Crystal & Space group & System & Method & Remark & Theoretical bandgap energy [eV] \\
\hline
Ni$_2$Sn$_3$ & - & thin film exposing the (0001) face, thickness of about 12 Å, with substitution of the outermost Sn by Ge & DFT-HSE06 & - & 0.00 \\
IrPt & I41/amd & (001) surface, 7.8 Å film & DFT-HSE06 & - & 0.00 \\
IrSbTe (001) surface & P2$_1$3 & 9.6 Å thick film & DFT-PBEsol & doubtful: the gap is so narrow that the bands may be crossed or inverted & 0.12 \\
Pt2GeSn & Pmmn & (100) surface, 7.9 Å film & DFT-HSE06 & - & 0.00 \\